Calculated properties

rutile TiO2 with 1 Ti replaced by Gd and 1 O by F in a supercell of 16 formula units, lowest-energy configuration found, relaxed to zero stress, space group Cm, parent rutile axes with a ≤ b
functional: PBEsol on r2SCAN+rVV10 geometries
remark: not checked against measurements; the rutile cell can't hold a distortion that may lower it
site-averaged aa component of the O Born effective charge tensor: -2.92 e
mean Born effective charge Z*_bb of O: -2.96 e
mean O Born charge Z* parallel to the c axis: -3.53 e
site-averaged aa component of the F Born effective charge tensor: -1.69 e
mean Born effective charge Z*_bb of F: -1.47 e
mean F Born charge Z* parallel to the c axis: -1.98 e

perovskite BaTiO3 with 1 Bi for Ba and 1 Li for Ba in 8 formula units, lowest arrangement found, stress-free, space group P4mm, pseudocubic axes a ≤ b ≤ c
functional: PBEsol on r2SCAN+rVV10 geometries
remark: not checked against measurements
site-averaged aa component of the O Born effective charge tensor: -3.11 e
mean Born effective charge Z*_bb of O: -3.11 e
mean O Born charge Z* parallel to the c axis: -2.60 e

TiO2 (anatase) with mixed substitutional and interstitial B doping (3 in place of Ti and 1 interstitial per 12 f.u.), lowest-energy configuration found, zero stress, space group P1, axes of the ideal anatase cell with a ≤ b
functional: PBEsol on r2SCAN+rVV10 geometries
remark: not checked against measurements
site-averaged aa component of the O Born effective charge tensor: -2.71 e
mean Born effective charge Z*_bb of O: -2.55 e
mean O Born charge Z* parallel to the c axis: -2.27 e

superlattice of alternating (001) layers of rock-salt MgO and ZnO, alternating 2 and 2 cation layers, zero stress, space group P4/nmm, pseudocubic axes with a ≤ b
functional: PBEsol on r2SCAN+rVV10 geometries
remark: not checked against measurements
site-averaged aa component of the O Born effective charge tensor: -2.18 e
mean Born effective charge Z*_bb of O: -2.18 e
mean O Born charge Z* parallel to the c axis: -2.16 e